DFT results

We ran r²SCAN+rVV10 on Mg₃CdS₄ [Cmmm, No. 65] and found that its compression modulus is 83 GPa.